Computed values

When NaFeO2 [Fd-3m] is calculated with r²SCAN+U, the density ρ is 4.40 g/cm³ and the E_hull (compound itself excluded from the hull) is 28 meV atom⁻¹. In the lab, NaFeO2 (phase not stated) shows a density of 4.05 g/cm³.

We ran DFT-r2SCAN on Fe3 Ru1 Si4 [P4/mmm] and found that its density ρ is 7.35 g/cm³, its E_hull (compound itself excluded from the hull) is 46 meV atom⁻¹, its E_coh per atom is 5.20 eV atom⁻¹ and its D(EF) is 0.19 per eV per atom.

When Cd3 Cs1 Li1 O4 [Cm] is calculated with DFT-r2SCAN, the density ρ is 6.25 g/cm³, the E_hull (compound itself excluded from the hull) is 15 meV atom⁻¹ and the E_coh per atom is 3.23 eV atom⁻¹.

When cubic Laves phase GdNi2 is calculated with DFT-PBE, the density ρ is 9.74 g/cm³, the E_hull (compound itself excluded from the hull) is -20 meV atom⁻¹, the E_coh per atom is 4.81 eV atom⁻¹ and the D(EF) is 0.38 per eV per atom.

We ran r²SCAN+rVV10 on Ag1 K1 O2 [Imma] and found that its density ρ is 5.41 g/cm³, its E_hull (compound itself excluded from the hull) is 39 meV atom⁻¹ and its E_coh per atom is 3.23 eV atom⁻¹.

We ran rev-vdW-DF2 on I1 Ir1 Te1 [P3m1] and found that its density ρ is 8.96 g/cm³ and its E_hull (compound itself excluded from the hull) is 68 meV atom⁻¹.

We ran DFT-r2SCAN on penroseite (NiSe2) and found that its density ρ is 6.57 g/cm³, its E_hull (compound itself excluded from the hull) is -39 meV atom⁻¹ and its E_coh per atom is 3.56 eV atom⁻¹. In experiments on NiSe2 (Pa-3), the density is 6.7948 g/cm³ (300 K).

We ran r²SCAN+U on CaCo3(P2O7)2 [P21/c] and found that its density ρ is 3.78 g/cm³ and its E_hull (compound itself excluded from the hull) is -3 meV atom⁻¹.

When Ag2 I1 Na1 Se1 [Fmm2] is calculated with r²SCAN+rVV10, the density ρ is 5.81 g/cm³, the E_hull (compound itself excluded from the hull) is 94 meV atom⁻¹ and the E_coh per atom is 2.90 eV atom⁻¹.

When PCl3 [Pnma] is calculated with r²SCAN+D4, the density ρ is 2.00 g/cm³ and the E_hull (compound itself excluded from the hull) is 6 meV atom⁻¹.

When Al1 Fe1 Mn1 Ti1 [F-43m] is calculated with DFT-r2SCAN, the density ρ is 5.60 g/cm³, the E_hull (compound itself excluded from the hull) is -2 meV atom⁻¹, the E_coh per atom is 4.35 eV atom⁻¹ and the D(EF) is 0.43 per eV per atom.

When F4 Fe1 Tl1 [P-62m] is calculated with r²SCAN+U+rVV10, the density ρ is 5.91 g/cm³.